Relaxed structures from a DFT study of interstitial C near the interface of SiO2 on the polar faces of 4H-SiC (model 3)

They can include metastable forms and reference structures, such as a clean host or a free molecule. Learned potentials proposed many of the starting structures, and made any amorphous part.

A periodic cell (C92H8O62Si119, charge -2), relaxed in HSE06:
281
Lattice="11.0972 0 0 -0.4268 11.089 0 -0.2774 0.1456 26.3739" pbc="T T T"
C 4.101 4.475 0.616
C 3.276 7.464 0.597
C 8.027 0.772 0.677
C 5.019 1.509 0.715
C 10.12 3 0.736
C 7.114 3.744 0.692
C 5.499 9.632 0.691
C 0.032 0.041 0.759
C 1.946 2.167 0.757
C 1.146 5.209 0.754
C 9.287 5.952 0.805
C 6.304 6.694 0.777
C 0.328 8.159 0.797
C 8.504 8.962 0.827
C 2.405 10.399 0.843
Si 3.704 2.739 1.241
Si 9.764 1.25 1.274
Si 6.73 2.01 1.311
Si 0.718 3.487 1.338
Si 8.831 4.228 1.317
Si 5.829 4.964 1.301
Si 2.861 5.728 1.266
Si 5 7.925 1.301
Si 4.181 10.868 1.287
Si -0.113 6.443 1.367
Si 8.019 7.189 1.352
Si 2.031 8.638 1.366
Si 10.222 9.432 1.406
Si 7.167 10.169 1.367
Si 1.617 0.529 1.625
C 9.725 1.268 3.204
C 6.722 2.01 3.206
C 3.716 2.75 3.173
C 0.741 3.49 3.235
C 8.848 4.227 3.218
C 5.85 4.97 3.2
C 2.879 5.721 3.186
C 8.011 7.207 3.24
C 5.005 7.932 3.206
C 7.162 10.153 3.245
C 4.164 10.878 3.206
C -0.102 6.451 3.256
C 2.037 8.657 3.262
C 10.174 9.417 3.289
C 1.61 0.535 3.418
Si 6.297 0.288 3.847
Si 8.434 2.5 3.834
Si 5.431 3.247 3.817
Si 2.454 3.994 3.827
Si 7.569 5.466 3.834
Si 4.578 6.207 3.83
Si 6.718 8.424 3.848
Si 3.341 1.039 3.886
Si 0.307 1.786 3.904
Si 10.559 4.729 3.856
Si 1.607 6.936 3.868
Si 9.722 7.688 3.877
Si 3.739 9.159 3.86
Si 0.766 9.877 3.943
Si 8.876 10.644 3.87
C 6.301 0.29 5.741
C 8.436 2.508 5.734
C 5.441 3.252 5.719
C 2.461 3.997 5.732
C 7.576 5.472 5.732
C 4.586 6.214 5.729
C 6.721 8.425 5.742
C 3.329 1.042 5.772
C 0.32 1.785 5.785
C 10.571 4.737 5.752
C 1.611 6.949 5.763
C 9.719 7.692 5.769
C 3.739 9.17 5.757
C 0.761 9.898 5.818
C 8.869 10.644 5.763
Si 6.723 2.02 6.346
Si 5.865 4.981 6.345
Si 1.611 0.551 6.401
Si 9.713 1.282 6.379
Si 3.741 2.772 6.366
Si 0.757 3.513 6.381
Si 8.863 4.241 6.351
Si 2.887 5.719 6.372
Si -0.095 6.463 6.384
Si 8.008 7.198 6.363
Si 5.014 7.934 6.368
Si 2.042 8.667 6.408
Si 10.144 9.413 6.408
Si 7.157 10.146 6.367
Si 4.172 10.891 6.38
C 6.723 2.022 8.227
C 3.736 2.776 8.245
C 8.874 4.251 8.231
C 5.866 4.988 8.229
C 8.017 7.206 8.245
C 1.609 0.558 8.293
C 9.719 1.283 8.252
C 0.764 3.517 8.267
C 2.886 5.727 8.26
C -0.087 6.479 8.272
C 5.013 7.937 8.255
C 2.039 8.679 8.294
C 10.148 9.423 8.297
C 7.16 10.143 8.253
C 4.166 10.895 8.26
Si 7.16 3.758 8.83
Si 10.993 0.062 8.926
Si 8.011 0.786 8.856
Si 5.006 1.541 8.868
Si 2.043 2.289 8.915
Si 10.149 3.008 8.869
Si 4.156 4.493 8.883
Si 1.184 5.244 8.908
Si 9.303 5.983 8.875
Si 6.312 6.716 8.863
Si 3.31 7.442 8.92
Si 0.334 8.201 8.942
Si 8.447 8.919 8.917
Si 5.448 9.662 8.882
Si 2.463 10.407 8.914
C 8.007 0.78 10.722
C 4.997 1.546 10.747
C 10.152 3.004 10.743
C 7.167 3.766 10.69
C 6.323 6.726 10.735
C -0.11 0.076 10.829
C 2.049 2.303 10.817
C 4.151 4.5 10.769
C 1.182 5.254 10.8
C 9.323 5.993 10.752
C 3.304 7.443 10.823
C 8.461 8.915 10.825
C 5.448 9.661 10.762
C 2.463 10.42 10.803
C 0.343 8.222 10.854
Si 6.726 2.033 11.273
Si 8.887 4.259 11.307
Si 5.879 4.997 11.299
Si 1.611 0.574 11.43
Si 9.67 1.305 11.419
Si 0.741 3.532 11.408
Si 8.03 7.168 11.43
Si 5.029 7.929 11.385
Si 7.16 10.151 11.38
Si 4.18 10.905 11.393
Si 3.765 2.794 11.465
Si 2.878 5.713 11.473
Si -0.083 6.49 11.456
Si 2.058 8.712 11.488
Si 10.158 9.45 11.511
C 6.722 2.019 13.076
C 8.917 4.276 13.124
C 5.862 5.009 13.109
C 5.039 7.9 13.25
C 7.152 10.132 13.246
C 1.614 0.615 13.302
C 9.615 1.322 13.331
C 0.709 3.546 13.278
C 8.037 7.124 13.345
C 4.206 10.907 13.274
C 3.801 2.808 13.431
C 2.873 5.694 13.416
C -0.058 6.51 13.355
C 2.096 8.747 13.409
C 10.169 9.483 13.459
Si 6.344 0.359 13.778
Si 0.243 1.823 13.825
Si 8.288 2.678 13.846
Si 6.754 8.374 13.825
Si 3.366 1.053 13.906
Si 5.656 3.324 13.875
Si 10.517 4.794 13.912
Si 7.543 5.282 13.87
Si 4.639 6.161 13.865
Si 2.385 3.934 14.037
Si 1.652 7.016 14.012
Si 9.726 7.704 14.004
Si 3.872 9.181 13.962
Si 8.793 10.682 13.983
Si 0.824 10.021 14.061
C 7.167 3.749 15.086
O 6.518 0.61 15.382
O 0.074 1.895 15.424
O 6.742 8.29 15.44
O 3.425 0.898 15.519
O 10.216 4.901 15.522
O 4.873 5.975 15.465
H 9.706 7.68 15.481
O 2.034 3.647 15.649
O 1.747 7.208 15.618
O 4.271 9.161 15.578
O 8.492 10.698 15.608
O 1.04 10.293 15.688
H 7.172 3.746 16.171
Si 0.966 2.693 16.513
Si 5.6 8.774 16.483
Si 7.168 11.137 16.463
Si 2.408 0.224 16.59
Si 4.742 6.1 17.078
Si 10.508 4.965 17.153
Si 1.85 6.847 17.209
O 6.335 9.987 17.249
O 1.677 1.491 17.303
O 8.015 1.183 17.497
O -0.077 3.443 17.472
O 0.743 5.763 17.465
O 3.215 6.043 17.485
O 5.316 7.561 17.489
O 5.498 4.878 17.773
O 2.787 10.637 17.779
O 9.398 5.654 18.044
O 1.719 8.07 18.204
O 7.025 3.153 18.895
Si 7.672 1.686 18.988
O 10.406 7.792 19.058
Si 5.787 4.139 19.189
Si 2.625 10.575 19.402
Si 9.71 6.35 19.633
Si 0.774 8.307 19.594
O 6.618 0.671 19.7
O 4.519 3.248 19.66
O 9.034 1.701 19.842
O 3.904 9.673 19.834
O 1.208 9.907 19.792
O 3.142 0.99 20.039
O 8.212 6.973 20.047
O 9.543 4.772 20.295
O 6.14 5.258 20.277
O 5.762 7.83 20.642
Si 3.908 2.222 20.768
Si 6.846 6.629 20.79
O -0.106 6.308 20.926
C 0.908 7.373 21.095
Si 4.669 8.945 21.062
Si 6.326 0.588 21.305
Si 9.121 1.726 21.459
O 5.1 1.577 21.654
Si 10.335 4.608 21.712
O 2.998 3.061 21.793
O 5.524 10.167 21.768
O 10.112 0.541 21.975
O 7.646 1.214 22.006
O 3.521 8.282 21.973
O 9.625 3.086 22.068
O 2.925 5.725 22.203
Si 2.257 7.246 22.238
O 0.745 4.205 22.252
O 7.158 6.386 22.375
Si 2.302 4.293 22.583
O 9.648 5.409 22.964
O 8.767 9.568 23.291
Si 9.507 10.999 23.423
Si 8.262 5.956 23.453
O 2 7.517 23.931
O -0.131 11.011 24.131
O 2.639 4.178 24.218
O 8.664 7.228 24.372
Si 8.082 8.693 24.45
O 9.027 0.749 24.475
O 7.616 4.976 24.555
O 6.475 8.619 24.57
O 7.199 2.428 24.69
O 5.201 3.979 24.661
O 3.978 9.062 24.705
O 5.934 11.104 24.704
O 4.13 6.355 24.815
Si 3.179 7.67 25.025
Si 3.87 4.774 25.091
Si 7.601 0.969 25.182
Si 6.711 3.849 25.203
Si 5.384 9.657 25.199
Si 0.814 0.385 25.565
O 1.351 1.955 25.737
O 8.562 9.393 25.827
O 1.742 10.556 25.814
H 4.75 1.641 25.991
H 9.877 3.172 26.012
H 0.82 5.351 26.03
H 9.033 6.127 26.089
H 6.046 6.839 26.056
H 0.055 8.311 26.074

A periodic cell (C92H8O62Si119, charge +1, net moment 1 μB), relaxed in HSE06:
281
Lattice="11.0972 0 0 -0.4268 11.089 0 -0.2774 0.1456 26.3739" pbc="T T T"
C 4.109 4.502 0.62
C 8.033 0.803 0.685
C 5.027 1.532 0.715
C 10.129 3.022 0.738
C 7.123 3.771 0.688
C 3.295 7.488 0.656
C 5.517 9.655 0.702
C 0.04 0.062 0.756
C 1.957 2.189 0.758
C 1.157 5.23 0.761
C 9.297 5.977 0.794
C 6.314 6.719 0.778
C 0.342 8.179 0.806
C 8.519 8.989 0.822
C 2.414 10.416 0.84
Si 9.775 1.275 1.29
Si 6.733 2.035 1.328
Si 3.711 2.752 1.256
Si 8.846 4.251 1.327
Si 5.844 4.991 1.32
Si 2.863 5.739 1.304
Si 5.032 7.953 1.347
Si 4.187 10.892 1.3
Si 0.726 3.504 1.352
Si -0.104 6.463 1.381
Si 8.034 7.213 1.36
Si 2.03 8.671 1.403
Si 10.235 9.453 1.421
Si 7.186 10.194 1.383
Si 1.627 0.55 1.633
C 9.731 1.28 3.207
C 6.727 2.026 3.209
C 3.722 2.765 3.175
C 0.747 3.502 3.238
C 8.853 4.242 3.218
C 5.856 4.984 3.203
C 2.886 5.732 3.198
C 8.019 7.221 3.239
C 5.016 7.947 3.224
C 7.171 10.167 3.249
C 4.169 10.891 3.208
C -0.097 6.463 3.259
C 2.042 8.671 3.277
C 10.18 9.431 3.292
C 1.615 0.547 3.42
Si 8.44 2.513 3.842
Si 5.436 3.259 3.829
Si 2.458 4.002 3.841
Si 7.577 5.479 3.843
Si 4.586 6.218 3.848
Si 6.303 0.301 3.856
Si 3.345 1.051 3.895
Si 0.312 1.797 3.914
Si 10.564 4.739 3.866
Si 1.609 6.947 3.883
Si 9.728 7.7 3.887
Si 6.73 8.437 3.863
Si 3.745 9.174 3.877
Si 8.883 10.657 3.881
Si 0.768 9.89 3.956
C 6.303 0.294 5.744
C 8.438 2.513 5.736
C 5.443 3.256 5.723
C 2.463 4 5.738
C 7.579 5.476 5.735
C 4.588 6.217 5.736
C 6.725 8.429 5.749
C 3.331 1.045 5.776
C 0.322 1.788 5.789
C 10.573 4.74 5.756
C 1.612 6.952 5.769
C 9.721 7.697 5.773
C 3.741 9.174 5.764
C 0.762 9.902 5.824
C 8.871 10.649 5.768
Si 1.612 0.554 6.407
Si 9.714 1.285 6.385
Si 6.725 2.022 6.351
Si 3.743 2.774 6.371
Si 0.758 3.514 6.387
Si 8.864 4.243 6.357
Si 5.868 4.984 6.351
Si 2.888 5.721 6.378
Si -0.095 6.465 6.39
Si 8.01 7.2 6.37
Si 5.017 7.937 6.375
Si 2.042 8.67 6.414
Si 10.145 9.416 6.415
Si 7.159 10.149 6.374
Si 4.174 10.895 6.387
C 6.722 2.016 8.23
C 3.735 2.77 8.249
C 8.872 4.245 8.236
C 5.864 4.983 8.234
C 8.015 7.2 8.25
C 1.606 0.553 8.297
C 9.717 1.278 8.257
C 0.762 3.511 8.272
C 2.884 5.722 8.264
C -0.09 6.473 8.277
C 5.011 7.931 8.259
C 2.036 8.672 8.298
C 10.146 9.418 8.302
C 7.159 10.138 8.258
C 4.164 10.889 8.264
Si 7.157 3.75 8.83
Si 10.989 0.056 8.928
Si 8.009 0.779 8.858
Si 5.005 1.534 8.867
Si 2.042 2.281 8.915
Si 10.147 3 8.87
Si 4.154 4.486 8.881
Si 1.181 5.236 8.906
Si 9.299 5.976 8.874
Si 6.309 6.709 8.863
Si 3.308 7.436 8.917
Si 0.33 8.194 8.941
Si 8.444 8.912 8.917
Si 5.446 9.655 8.881
Si 2.458 10.4 8.912
C 8.002 0.764 10.728
C 4.993 1.53 10.748
C 10.147 2.988 10.747
C 7.16 3.75 10.692
C 6.317 6.711 10.739
C 10.981 0.062 10.836
C 2.045 2.285 10.821
C 4.145 4.485 10.771
C 1.174 5.238 10.802
C 9.315 5.979 10.756
C 3.297 7.429 10.824
C 8.455 8.9 10.829
C 5.442 9.645 10.763
C 2.453 10.403 10.803
C 0.334 8.207 10.858
Si 6.72 2.017 11.27
Si 8.879 4.242 11.296
Si 5.873 4.982 11.293
Si 1.605 0.556 11.427
Si 9.664 1.289 11.418
Si 0.738 3.512 11.398
Si -0.091 6.474 11.444
Si 8.022 7.154 11.425
Si 5.022 7.914 11.378
Si 7.154 10.133 11.376
Si 4.169 10.886 11.377
Si 3.761 2.777 11.456
Si 2.871 5.696 11.455
Si 2.048 8.694 11.478
Si 10.147 9.435 11.506
C 6.713 1.993 13.079
C 8.905 4.252 13.119
C 5.854 4.987 13.11
C 1.606 0.588 13.311
C 9.608 1.301 13.346
C 0.708 3.516 13.279
C 5.026 7.878 13.252
C 7.138 10.105 13.25
C 4.186 10.878 13.259
C 3.796 2.783 13.434
C 2.862 5.671 13.409
C -0.069 6.485 13.359
C 8.026 7.103 13.352
C 2.079 8.719 13.416
C 10.153 9.461 13.47
Si 6.319 0.328 13.749
Si 0.237 1.794 13.824
Si 8.279 2.653 13.84
Si 4.627 6.136 13.841
Si 6.739 8.347 13.825
Si 3.362 1.026 13.891
Si 5.649 3.299 13.87
Si 10.513 4.758 13.862
Si 7.535 5.262 13.861
Si 3.853 9.156 13.945
Si 2.389 3.913 14.017
Si 1.642 6.985 13.983
Si 9.713 7.681 13.995
Si 0.806 9.992 14.049
Si 8.773 10.661 13.985
C 7.161 3.729 15.085
O 6.425 0.536 15.367
O 0.1 1.864 15.439
O 3.428 0.859 15.518
O 10.226 4.832 15.503
O 4.816 5.932 15.461
H 9.703 7.644 15.479
O 6.703 8.241 15.452
O 1.744 7.144 15.63
O 4.219 9.128 15.582
O 8.447 10.679 15.622
O 2.049 3.649 15.66
O 1.024 10.243 15.703
H 7.165 3.719 16.169
Si 7.089 11.09 16.423
Si 1.022 2.65 16.494
Si 5.546 8.732 16.466
Si 2.403 0.185 16.555
Si 10.511 4.861 17.081
Si 4.703 6.042 17.052
Si 1.846 6.711 17.161
O 1.712 1.452 17.319
O 6.292 9.935 17.26
O 7.853 1.199 17.434
O 0.015 3.422 17.502
O 0.564 5.871 17.529
O 3.169 5.89 17.509
O 5.212 7.522 17.489
O 5.497 4.85 17.778
O 2.732 10.561 17.79
O 9.297 5.436 18.004
O 1.78 7.899 18.295
Si 7.565 1.639 18.932
O 7.033 3.165 19.018
Si 5.72 4.092 19.18
O 10.376 7.72 19.216
Si 9.537 6.291 19.369
Si 0.737 8.352 19.403
Si 2.573 10.59 19.385
O 4.455 3.172 19.605
O 6.468 0.687 19.671
O 8.964 1.497 19.736
O 1.094 9.887 19.738
O 8.099 6.726 19.926
O 3.747 9.617 19.932
O 3.03 0.963 20.072
O 5.957 5.215 20.319
O 10.395 5.359 20.396
O 5.785 7.857 20.523
Si 3.833 2.21 20.751
Si 6.724 6.561 20.757
Si 4.734 8.967 21.031
Si 6.252 0.627 21.285
Si 9.039 1.664 21.333
C 0.939 7.868 21.431
O 9.406 3.193 21.634
O 4.998 1.565 21.67
O 2.916 3.113 21.725
O 5.54 10.182 21.73
Si 10.304 4.505 21.78
O 7.587 1.248 21.949
O 10.116 0.687 22.017
O -0.053 8.094 22.006
O 2.652 5.765 22.064
O 3.728 8.198 22.053
O 7.104 6.405 22.319
O 0.651 4.145 22.384
Si 2.526 7.288 22.526
Si 2.24 4.265 22.615
O 9.569 5.453 22.829
O 8.751 9.673 23.275
Si 8.199 6.005 23.43
Si 9.501 11.096 23.468
O 2.025 7.606 24.028
O -0.121 11.065 24.121
O 2.669 4.248 24.179
O 8.677 7.299 24.244
Si 8.078 8.759 24.429
O 9.025 0.857 24.483
O 7.625 4.997 24.515
O 6.473 8.648 24.534
O 5.215 4.061 24.632
O 7.168 2.462 24.668
O 3.994 9.093 24.727
O 5.96 11.126 24.692
O 4.079 6.398 24.765
Si 3.89 4.812 25.132
Si 7.591 1.02 25.214
Si 6.711 3.881 25.218
Si 3.227 7.734 25.185
Si 5.412 9.692 25.23
Si 0.828 0.407 25.583
O 1.375 1.976 25.728
O 8.567 9.412 25.81
O 1.746 10.558 25.805
H 4.754 1.659 25.991
H 9.89 3.186 26.015
H 0.833 5.37 26.038
H 9.053 6.144 26.079
H 6.054 6.872 26.059
H 0.067 8.34 26.084

A periodic cell (C92H8O62Si119, charge -1, net moment 1 μB), relaxed in HSE06:
281
Lattice="11.0972 0 0 -0.4268 11.089 0 -0.2774 0.1456 26.3739" pbc="T T T"
C 4.107 4.497 0.626
C 3.3 7.483 0.643
C 8.036 0.803 0.681
C 5.027 1.53 0.716
C 10.13 3.023 0.737
C 7.12 3.77 0.688
C 5.519 9.656 0.703
C 0.041 0.061 0.754
C 1.956 2.188 0.758
C 1.159 5.229 0.761
C 9.298 5.975 0.791
C 6.316 6.717 0.781
C 0.344 8.177 0.801
C 8.521 8.985 0.82
C 2.415 10.416 0.838
Si 9.776 1.274 1.287
Si 6.734 2.033 1.326
Si 3.711 2.753 1.258
Si 8.843 4.25 1.324
Si 5.84 4.99 1.319
Si 2.867 5.741 1.3
Si 5.029 7.95 1.339
Si 4.189 10.89 1.299
Si 0.728 3.505 1.351
Si -0.103 6.462 1.377
Si 8.034 7.211 1.359
Si 2.037 8.664 1.39
Si 10.237 9.451 1.416
Si 7.188 10.193 1.378
Si 1.628 0.548 1.63
C 9.733 1.282 3.204
C 6.728 2.026 3.206
C 3.722 2.764 3.176
C 0.748 3.504 3.237
C 8.853 4.242 3.215
C 5.856 4.985 3.203
C 2.886 5.733 3.198
C 8.021 7.221 3.238
C 5.017 7.947 3.22
C 7.173 10.168 3.246
C 4.17 10.891 3.206
C -0.096 6.464 3.256
C 2.044 8.67 3.27
C 10.182 9.431 3.288
C 1.617 0.548 3.417
Si 8.441 2.514 3.842
Si 5.437 3.26 3.83
Si 2.458 4.004 3.844
Si 7.577 5.479 3.844
Si 4.586 6.219 3.848
Si 6.304 0.302 3.854
Si 3.346 1.051 3.896
Si 0.313 1.798 3.914
Si 10.564 4.74 3.867
Si 1.611 6.948 3.883
Si 9.729 7.7 3.887
Si 6.731 8.437 3.862
Si 3.746 9.173 3.875
Si 8.885 10.658 3.88
Si 0.772 9.89 3.953
C 6.303 0.298 5.739
C 8.439 2.515 5.733
C 5.443 3.259 5.721
C 2.462 4.002 5.738
C 7.579 5.477 5.733
C 4.589 6.218 5.735
C 6.726 8.43 5.745
C 3.332 1.048 5.774
C 0.323 1.791 5.786
C 10.572 4.742 5.754
C 1.613 6.953 5.768
C 9.723 7.698 5.77
C 3.743 9.175 5.76
C 0.766 9.904 5.817
C 8.873 10.652 5.763
Si 1.614 0.556 6.409
Si 9.716 1.289 6.387
Si 6.725 2.026 6.354
Si 3.743 2.777 6.377
Si 0.757 3.516 6.393
Si 8.864 4.245 6.362
Si 5.868 4.985 6.357
Si 2.89 5.722 6.385
Si -0.095 6.467 6.396
Si 8.011 7.201 6.375
Si 5.018 7.937 6.379
Si 2.044 8.671 6.416
Si 10.149 9.418 6.413
Si 7.159 10.152 6.371
Si 4.174 10.896 6.387
C 6.722 2.023 8.228
C 3.735 2.776 8.249
C 8.871 4.249 8.234
C 5.865 4.985 8.233
C 8.016 7.203 8.248
C 7.157 10.144 8.243
C 1.608 0.556 8.292
C 9.719 1.284 8.254
C 0.76 3.514 8.273
C 2.886 5.723 8.267
C -0.09 6.475 8.276
C 5.012 7.932 8.257
C 2.037 8.674 8.295
C 10.151 9.422 8.289
C 4.164 10.891 8.259
Si 7.158 3.759 8.845
Si 10.991 0.059 8.928
Si 8.011 0.784 8.855
Si 5.003 1.537 8.87
Si 2.041 2.284 8.921
Si 10.143 3.009 8.885
Si 4.16 4.491 8.9
Si 1.182 5.239 8.916
Si 9.299 5.976 8.888
Si 6.31 6.709 8.876
Si 3.308 7.438 8.926
Si 0.329 8.196 8.946
Si 8.448 8.923 8.908
Si 5.448 9.656 8.881
Si 2.458 10.401 8.915
C 8.003 0.771 10.713
C 4.989 1.531 10.74
C 7.161 3.758 10.701
C 6.316 6.709 10.741
C -0.113 0.068 10.825
C 2.044 2.289 10.817
C 10.139 3 10.758
C 4.155 4.491 10.787
C 1.175 5.241 10.804
C 9.313 5.978 10.761
C 3.297 7.431 10.825
C 8.46 8.919 10.79
C 5.443 9.646 10.755
C 2.451 10.402 10.8
C 0.333 8.209 10.856
Si 6.72 2.02 11.264
Si 1.604 0.559 11.428
Si 9.663 1.294 11.421
Si 0.735 3.516 11.408
Si 8.865 4.253 11.356
Si 5.889 4.984 11.352
Si 8.026 7.177 11.422
Si 5.026 7.912 11.385
Si 7.16 10.139 11.364
Si 4.17 10.886 11.376
Si 3.762 2.779 11.468
Si 2.873 5.698 11.472
Si -0.097 6.474 11.457
Si 2.047 8.693 11.487
Si 10.144 9.441 11.503
C 6.709 1.984 13.053
C 8.891 4.252 13.178
C 5.866 4.977 13.166
C 7.139 10.117 13.227
C 1.604 0.587 13.306
C 9.609 1.296 13.329
C 0.71 3.518 13.28
C 8.037 7.161 13.272
C 5.027 7.877 13.251
C 4.181 10.873 13.25
C 3.79 2.775 13.424
C 2.857 5.673 13.415
C -0.074 6.486 13.361
C 2.078 8.715 13.42
C 10.159 9.467 13.462
Si 6.319 0.327 13.732
Si 0.231 1.795 13.818
Si 6.757 8.351 13.793
Si 3.36 1.024 13.886
Si 8.255 2.635 13.873
Si 5.66 3.271 13.903
Si 10.506 4.758 13.88
Si 4.632 6.131 13.853
Si 3.858 9.151 13.947
Si 2.39 3.907 14.018
Si 1.632 6.981 14.004
Si 9.686 7.684 13.969
Si 0.805 9.992 14.048
Si 8.774 10.665 13.968
Si 7.538 5.276 14.052
C 7.115 3.536 15.13
O 6.4 0.483 15.352
O 0.093 1.862 15.433
O 6.717 8.276 15.422
O 3.427 0.854 15.51
O 10.3 4.824 15.523
O 4.764 5.947 15.476
H 9.658 7.638 15.452
O 1.72 7.138 15.647
O 4.223 9.121 15.582
O 8.449 10.696 15.605
O 2.056 3.63 15.659
O 1.031 10.242 15.698
H 7.141 3.611 16.207
Si 7.087 11.09 16.407
Si 1.015 2.643 16.492
Si 5.568 8.737 16.453
Si 2.412 0.177 16.559
Si 10.534 4.86 17.107
Si 4.698 6.062 17.065
Si 1.834 6.756 17.203
O 1.706 1.443 17.31
O 6.311 9.934 17.26
O 7.835 1.204 17.421
O 0.014 3.403 17.515
O 3.175 5.95 17.548
O 5.256 7.528 17.482
O 0.605 5.835 17.573
O 5.482 4.857 17.785
O 2.762 10.582 17.793
O 9.31 5.439 18.007
O 1.739 7.946 18.299
Si 7.55 1.64 18.918
O 7.018 3.164 19.023
Si 5.709 4.101 19.185
O 10.357 7.738 19.167
Si 9.531 6.339 19.357
Si 2.531 10.586 19.388
Si 0.742 8.324 19.521
O 4.446 3.184 19.616
O 6.46 0.684 19.662
O 8.953 1.49 19.717
O 1.06 9.926 19.702
O 8.064 6.748 19.875
O 3.718 9.631 19.959
O 3.022 0.974 20.073
O 5.955 5.22 20.327
O 10.328 5.373 20.41
O 5.762 7.871 20.517
Si 6.715 6.585 20.732
Si 3.822 2.212 20.756
Si 4.699 8.964 21.053
Si 6.245 0.622 21.274
Si 9.042 1.654 21.312
C 0.932 7.822 21.384
O 9.447 3.166 21.621
O 5.001 1.57 21.667
O 2.918 3.111 21.749
O 5.536 10.184 21.732
Si 10.3 4.514 21.778
O 7.588 1.246 21.936
O 10.11 0.665 22
O -0.13 7.937 21.974
O 2.724 5.774 22.088
O 3.744 8.198 22.102
O 7.125 6.435 22.293
O 0.663 4.187 22.365
Si 2.431 7.334 22.451
Si 2.255 4.305 22.603
O 9.532 5.36 22.892
O 8.748 9.663 23.276
Si 8.182 6.005 23.423
Si 9.505 11.079 23.448
O 2.041 7.572 24.031
O -0.121 11.073 24.117
O 2.648 4.254 24.192
O 8.674 7.284 24.256
Si 8.09 8.748 24.428
O 9.031 0.838 24.476
O 7.53 5.047 24.519
O 6.484 8.656 24.549
O 7.211 2.478 24.67
O 5.18 3.984 24.656
O 4 9.09 24.739
O 5.956 11.138 24.7
O 4.13 6.379 24.802
Si 3.879 4.799 25.128
Si 3.236 7.709 25.148
Si 7.602 1.022 25.204
Si 6.692 3.879 25.216
Si 5.413 9.694 25.227
Si 0.826 0.411 25.576
O 1.369 1.98 25.73
O 8.584 9.402 25.811
O 1.748 10.57 25.804
H 4.752 1.66 25.993
H 9.891 3.187 26.014
H 0.837 5.372 26.037
H 9.051 6.147 26.076
H 6.056 6.867 26.062
H 0.07 8.334 26.078
